Calculations on HfZr3S2Se6 (Pm) (+1.5% uniaxial deformation along [010]) with SevenNet-0+D3(BJ) (machine-learned potential) yield a volume of 23.8 Å³/atom.
Calculations on a freestanding sheet of NbSe2 with GFN1-xTB (tight binding) (remark: without LO-TO splitting) yield a top optical phonon of 267 cm-1.